[RPBE] zinc oxide (P63mc, no. 186), wurtzite phase, under negative hydrostatic pressure: hydrostatic tensile stress at a mean linear strain of 0.8% = 2.65 GPa, hydrostatic tensile stress at a mean linear strain of 2% = 6.03 GPa, hydrostatic tensile stress at a mean linear strain of 4% = 10.5 GPa, hydrostatic tensile stress at a mean linear strain of 6% = 13.7 GPa, hydrostatic tensile stress at a mean linear strain of 8% = 16.0 GPa, hydrostatic tensile stress at a mean linear strain of 8.2% = 16.1 GPa